## WMoO₆ [P4cc], Nb on the W site (Nb(W)), 1 out of 4
optB88-vdW results
remark: doubtful: the moment doesn't fit the electron count, so bands are partly filled on this k-mesh
net magnetic moment of the simulation cell (spin only): 0.513 Bohr magnetons
largest on-site spin moment: 0.071 Bohr magnetons

## Ge₂Si₃ [C2/m], (001) surface, 10.6 Å film with H-terminated surfaces
DFT-PBE results
ionisation energy: 4.7 eV

## MgZnO₂ [P3m1]
DFT-PBE results
a: 3.298 angstrom
unit-cell parameter c: 10.44 angstrom
mass density: 4.112 g/cm3
average distance from each atom to its closest neighbor: 1.996 angstrom
separation of the closest pair of atoms: 1.983 angstrom

## PdAuSn₆Bi₂ [P2], (001) surface, thickness t = 17.6 Å
DFT (LDA) results
remark: doubtful
electronic DOS in a window of about ±0.2 eV centered on the Fermi energy: 0.440 states/eV per atom

## rock-salt SrO [Fm3̄m], neutral Sr vacancy (V(Sr)), 32-atom supercell
DFT-r2SCAN results
mean outward relaxation of the nearest neighbours around the defect: 0.194 angstrom
maximum change in position of a host atom: 0.194 angstrom

## In₂Al₂N₃P [Cm], (010) surface, thickness t = 5.3 Å
DFT-HSE06 results
calculated smallest valence-to-conduction band gap at the same k-point: 1.897 eV

## Sb₂Se₃, sheet
HSE06@PBE results
calculated electronic band gap: 1.3 eV

## Cd₃F₂Cl₄ [I4/mmm]
DFT-PBEsol results
ε∞ (isotropic average): 2.908

## WMo₂ [Cmmm], (010) surface, thickness t = 13.2 Å
DFT (LDA) results
average distance from each atom to its closest neighbor: 2.643 angstrom
distance between the top and bottom atomic planes of the slab: 10.86 angstrom
separation of the closest pair of atoms: 2.612 angstrom

## In₆Al [C2/m]
DFT-r2SCAN results
remark: doubtful: it relaxed to a cell whose proportions differ from the given one's by over 8%
electronic DOS in a window of about ±0.2 eV centered on the Fermi energy: 0.399 states/eV per atom

## HfZrTi₂O₈ [P1]
DFT (LDA) results
remark: doubtful: it includes the strain energy of another functional's geometry
ΔE_mix vs. Pc ZrTiO₄ and Pc HfTiO₄: 0.281 meV atom⁻¹

## NbPO5 [P4/nmm], neutral Nb vacancy, 28-atom cell
DFT-PBE results
remark: doubtful
net magnetic moment of the simulation cell (spin only): 5 Bohr magnetons

## GaNO4 [I-4], Ge substituting for Ga, 1 in 4
PBE+D3(BJ) results
net magnetic moment of the simulation cell (spin only): 1 Bohr magnetons
largest on-site spin moment: 0.469 Bohr magnetons

## Y₂CdZrO₆ [P2₁/c]
DFT-PBE results
separation of the closest pair of atoms: 2.101 angstrom

## Hf₃Se₂S₄, sheet
DFT-HSE06 results
conduction band minimum below the vacuum level: 4.9 eV

## NbWSe4 [Cm]
PBE+D3(BJ) results
formation energy: -0.7 eV per atom

## HfW₂CrN₂ [P4mm], (110) surface, thickness t = 4.3 Å
DFT (LDA) results
remark: doubtful
electronic DOS in a window of about ±0.2 eV centered on the Fermi energy: 0.706 states/eV per atom

## InGaSe₂ [R3m]
optB88-vdW results
conduction-band effective mass: 0.07 m0

## TiTaSi4 [F222], In substituting for Si (10-fold site), 1 in 24
optB88-vdW results
electronic DOS in a window of about ±0.4 eV centered on the Fermi energy: 0.275 states/eV per atom

## hexagonal InN, (101̄0) surface, thickness t = 12.4 Å
rSCAN results
remark: doubtful: it includes the strain energy of another functional's geometry
surface energy per unit area: 1.4 J/m2

## In4TeSe2S [P3m1]
HSE06@PBE results
calculated widest band gap in the vicinity of the Fermi level: 0.723 eV
calculated energy gap between occupied and unoccupied states: 0.723 eV

## Hf₄TiS₁₀ [C2/m], sheet, 1-layer-thick film
PBE+D3(BJ) results
ionisation energy: 6.2 eV

## CsSrBrCl₂ [P4mm]
DFT-PBEsol results
average volume per atom: 38 Å³ per atom

## fluorite-type SrCl₂ [Fm3̄m], (110) surface, thickness t = 17.1 Å
DFT-PBE results
ionisation energy: 6.0 eV

## Zn4Se2TeS [I-42m], (100) surface, 14.2 Å film
WC results
conduction band minimum below the vacuum level: 4.0 eV

## NiAl7 [P-1], neutral Al vacancy (next to 11 Al and 1 Ni), 32-atom cell, Ni-rich
DFT-r2SCAN results
remark: doubtful: it includes the strain energy of another functional's geometry
defect formation enthalpy ΔHf: 0.6 eV

## AlN [F-43m], (110) surface, 15.5 Å film
DFT-PBE results
remark: doubtful: it includes the strain energy of another functional's geometry
surface energy per unit area: 2.4 J/m2

## AuGa [Pnma], (001) surface, thickness t = 9.5 Å
DFT-PBEsol results
electronic DOS in a window of about ±0.2 eV centered on the Fermi energy: 0.358 states/eV per atom

## B₃N₂P [P3m1], neutral B vacancy (V(B)) (next to 4 N), 24-atom supercell
DFT-PBE results
remark: doubtful
electronic DOS in a window of about ±0.4 eV centered on the Fermi energy: 0.113 states/eV per atom

## Al₂NP [R3m], Ge on the P site (Ge(P)), Ge doping level: 7.69%
PBEsol+D3 results
remark: doubtful
net magnetic moment of the simulation cell (spin only): 0.436 Bohr magnetons
largest on-site spin moment: 0.099 Bohr magnetons

## GaAlB4N6 [Cm], neutral N vacancy (site 6 of 6), 36-atom cell
DFT-PBE results
remark: doubtful
net magnetic moment of the simulation cell (spin only): 0.333 Bohr magnetons
largest on-site spin moment: 0.030 Bohr magnetons

## zinc-blende HgSe, (110) surface, thickness t = 10.9 Å
WC results
remark: doubtful: it includes the strain energy of another functional's geometry
surface energy per unit area: 0.3 J/m2